Simulation summary

r2SCAN+rVV10 gives the beryllium oxide BeO (P6₃/mmc) a density of 2.57 g/cm³ and a cohesive energy of 6.24 eV/atom. Measurements on BeO (P63mc) find a cohesive energy of 1183.1 kJ/mol (298 K, enthalpy of atomisation at 298.15 K). Measurements on BeO (alpha, hexagonal, P63mc) find a density of 3 g/cm³.
r2SCAN gives the scandium indium hafnium nitride Sc₂InHf₂N₃ (P6₃/mmc) a density of 8.92 g/cm³, a cohesive energy of 6.34 eV/atom and a states at Fermi level of 0.557 per eV per atom.
r2SCAN predicts that the thallium vanadium sulfide TlV₄S₈ (R3m) has a density of 3.64 g/cm³, an energy above competing phases of 18 meV/atom and a cohesive energy of 4.43 eV/atom.
r2SCAN gives the barium titanium oxide Ba₂Ti₃O₈ (Pmmn) a density of 5.45 g/cm³, an energy above competing phases of 37 meV/atom and a cohesive energy of 6.51 eV/atom. Measurements on Ba2Ti3O8 (phase not stated) find a density of 5.91 g/cm³.
r2SCAN+rVV10 predicts that AcAsBa₄S₄ (I4/m) has a density of 4.96 g/cm³, an energy above competing phases of 33 meV/atom and a cohesive energy of 5.09 eV/atom.
r2SCAN+rVV10 predicts that BrNbSe₃ (C2/m) has a density of 5.09 g/cm³, an energy above competing phases of 52 meV/atom and a cohesive energy of 4.00 eV/atom.
r2SCAN+rVV10 gives Pt₂Cu intermetallic (P3̄m1) a density of 17.91 g/cm³, an energy above competing phases of 33 meV/atom, a cohesive energy of 5.57 eV/atom and a states at Fermi level of 0.97 per eV per atom.
r2SCAN+rVV10 predicts that Sc3RuBr4 (I4/m) has a density of 4.06 g/cm³, an energy above competing phases of 58 meV/atom, a cohesive energy of 4.61 eV/atom and a states at Fermi level of 0.33 per eV per atom.